crystal & symmetry & system & method & remark & result \\
\hline
GaAlNAs & R3m & neutral As-on-N antisite, 28-atom cell, from the pure elements & DFT (PBEsol) & - & defect formation energy 0.0 eV \\
HfZrTi$_3$N$_5$ & Imm2 & - & RPBE & - & electronic density of states near the Fermi level (within about 0.4 eV) 0.442 states/eV per atom; formation energy referenced to the Immm phases of HfZr$_4$N$_5$ and HfTi$_4$N$_5$ 25.58 meV atom⁻¹ \\
GaAlAs$_2$ & P3m1 & neutral vacant As site (site 2 of 6), 48-atom cell & DFT (PBE) & doubtful: the moment doesn't fit the electron count, so bands are partly filled on this k-mesh & net magnetic moment of the simulation cell (spin only) 0.765 μB; largest atomic spin magnetic moment 0.048 μB \\
Li4Cl3F & Pm-3m & - & r2SCAN+D3(BJ)-ATM & doubtful: the cell and its end members may not have kept one structure & formation energy referenced to the Fm$\bar{3}$m phases of LiF and LiCl 124.8 meV atom⁻¹ \\